{"compound": "ordered Sn0.5Ge0.5STe0.75Se0.25", "system": "2D sheet", "method": "revPBE+D3", "remark": "doubtful", "work function [eV]": 5.13}
{"compound": "Nb2C (niobium subcarbide)", "system": "(10-10)-oriented film, about 8 Å thick, with molybdenum in place of the outermost niobium", "method": "RPBE", "work function [eV]": 3.55}
{"compound": "Co (cobalt metal)", "space_group": "Fm-3m", "system": "(111) surface, 6.1 Å thick film", "method": "DFT-PBE", "work function [eV]": 5.04, "lab value": "Co (fcc, Fm-3m): work function 5 eV"}
{"compound": "ordered W0.5Mo0.5", "space_group": "Cmmm", "system": "(010) surface, 8.9 Å thick film", "method": "DFT-PBE", "work function [eV]": 4.84}
{"compound": "ordered Zr0.5Ti0.5Si", "space_group": "Pmn21", "system": "(100) surface, 3.7 Å thick film", "method": "DFT (LDA)", "work function [eV]": 4.00}
{"compound": "FeSb2 (iron diantimonide)", "space_group": "Pnnm", "system": "(010) surface, 16.1 Å thick film", "method": "DFT-r2SCAN", "remark": "doubtful", "work function [eV]": 4.82}
{"compound": "B27 titanium monosilicide", "system": "(100) surface, 6.5 Å thick film", "method": "DFT-PBEsol", "work function [eV]": 3.01}
{"compound": "L10 AuCu", "system": "(110) surface, 12.0 Å thick film", "method": "DFT-r2SCAN", "work function [eV]": 4.88}
{"compound": "ordered PtS0.5SeTe0.5", "space_group": "P3m1", "system": "2D sheet, 2-layer stack", "method": "PBE+D3(BJ)", "remark": "doubtful", "work function [eV]": 5.03}
{"compound": "Ga2 Ni3 Sn2", "space_group": "C2/m", "system": "(001) surface, 14.7 Å thick film", "method": "DFT (LDA)", "work function [eV]": 4.48}
{"compound": "Ta2NbCN2", "space_group": "Amm2", "system": "(010) surface, 18.5 Å film", "method": "DFT-PBE", "work function [eV]": 4.50}
{"compound": "ordered NiGe0.5Si0.5", "space_group": "Pmc21", "system": "(010) surface, 16.9 Å thick film", "method": "DFT-PBEsol", "work function [eV]": 4.43}
{"compound": "Ni1 Pd3", "space_group": "C2/c", "system": "(001) surface, 8.8 Å thick film", "method": "DFT-PBEsol", "work function [eV]": 5.25}
{"compound": "Pb3 Sn1", "space_group": "P63/mmc", "system": "(0001) surface, 14.1 Å thick film", "method": "DFT-PBEsol", "work function [eV]": 3.78}
{"compound": "Se4 Sn1 V1", "space_group": "P2/m", "system": "2D sheet, 2-layer stack", "method": "r2SCAN+rVV10", "work function [eV]": 5.90}
{"compound": "NiSi (nickel monosilicide)", "system": "(001)-oriented film, about 8 Å thick, with cobalt in place of the outermost nickel", "method": "DFT-PBEsol", "work function [eV]": 4.58}